r²SCAN predicts that Cu2GeTe2Se (Imm2, No. 44) has a modulus of elasticity in shear of 26 GPa and a Young's modulus of 67 GPa.
r²SCAN predicts that Gd4SiS3 (I4/mmm, No. 139) has a modulus of elasticity in shear of 56 GPa and a Young's modulus of 138 GPa.